Simulation summary

crystal & symmetry & system & method & result \\
\hline
orthorhombic LaAu$_{10}$Al$_{2}$ & Fmmm, no. 69 & - & r2SCAN & interband ε$_{2}$ at 3 eV 7.5; interband ε$_{2}$ at 5 eV 6.0 \\
triclinic KBiCu$_{2}$S$_{3}$ & P$\bar{1}$, no. 2 & - & r2SCAN & second-order elastic constant C$_{44}$ 12.3 GPa; second-order elastic constant C$_{55}$ 22.7 GPa; second-order elastic constant C$_{66}$ 15.9 GPa; second-order elastic constant C$_{14}$ -1.4 GPa; second-order elastic constant C$_{15}$ -4.2 GPa; second-order elastic constant C$_{16}$ -7.2 GPa \\
triclinic TlSn$_{2}$VCl$_{8}$ & P$\bar{1}$, no. 2 & - & HSE06 & calculated direct gap E$_{g}$^dir 2.48 eV; calculated E$_{g}$ (with SOC) 2.38 eV \\
monoclinic La$_{6}$Au$_{2}$C & P2$_{1}$/c, no. 14 & - & r2SCAN & electronic DOS at the Fermi energy 0.87 per eV per atom \\
orthorhombic CrRh & Pmma, no. 51 & - & r2SCAN & mean atomic volume 13.5 A^3/atom \\
Ir3Zn2Ga & Cmmm & 193Ir Mössbauer spectrum & r2SCAN & average Mössbauer isomer shift (IS) referenced to iridium metal -1.21 mm/s \\
Na2MnSn2S6 & C2/m & - & HSE06 & calculated energy band gap 1.81 eV \\
monoclinic Nd$_{2}$Re$_{3}$B$_{6}$ & C2/c, no. 15 & - & r2SCAN & interband ε$_{2}$ at 3 eV 16; interband ε$_{2}$ at 5 eV 11 \\